Q: What does DFT-r2SCAN give for orthorhombic Rh₂B (Pbcn)?
A: The modulus of rigidity is 46 GPa and the Young's modulus E is 130 GPa.

Q: What does DFT-r2SCAN give for tetragonal GaTiTaO₆ (P4₂nm)?
A: The atomic volume is 10.7 A^3/atom.

Task: estimate the DFT-r2SCAN result for the (10-17) facet of rhombohedral SnGe (R-3m).
Answer: surface energy σ 0.85 J m-2

Task: estimate the r²SCAN+U result for cubic Cu₃ZnO₄ (P-43n).
Answer: formation enthalpy -0.98 eV per atom

Q: What does DFT-r2SCAN give for SrLa2O4 (I-42d)?
A: The bulk elastic modulus is 106 GPa.

Task: estimate the DFT-PBEsol result for Rh8ZnGeSi2 (Pm).
Answer: ρ(300 K) for 8 nm × 8 nm wire 62.0 μΩ·cm

Task: estimate the DFT-r2SCAN result for Al2SiO4F2 (P42/mnm).
Answer: bulk elastic modulus 226 GPa
When Al2SiO4F2 (topaz, Pnma) is measured, the bulk modulus is 170.1 GPa (single crystal, 293 K, Reuss value from single-crystal elastic constants).

Q: What does DFT-r2SCAN give for the (100) facet of C15 HfMo₂?
A: The workfunction is 3.79 eV.